Computed values

Q: What does r2SCAN give for CoIr$_{5}$ (Cmmm)?
A: The number of electrons in occupied 3d states per Co atom is 7.6, the E$_{F}$-referenced center of mass of the occupied Co 3d partial DOS is -2.79 eV, the number of electrons in occupied 5d states per Ir atom is 7.9 and the E$_{F}$-referenced center of mass of the occupied Ir 5d partial DOS is -3.85 eV.

Task: estimate the r2SCAN + spin-orbit coupling result for Mg$_{2}$PtO$_{4}$ (Imma).
Answer: spin-splitting energy ΔE (VB) 0.00 meV, spin-splitting parameter α of the valence band 0.00 eV Å, SOC-induced conduction-band spin splitting 0.00 meV and spin-splitting parameter α of the conduction band 0.00 eV Å